First-principles data

r²SCAN+rVV10 run on slab model of the tetragonal HfO2 (112) surface (P42/nmc, free-standing, 8 cation layers), Miller indices referred to a 3.6 × 3.6 × 5.2 Å cell, 2 H2O adsorbed per 36 Å² surface cell on each side (remark: not checked against measurements; it may have no barrier to the lower form; only metastable) finished: mean surface M–(μ_3-OH) distance = 2.34 Å, average net charge from Bader analysis of surface OH attached to 3 metal centers = -0.69 e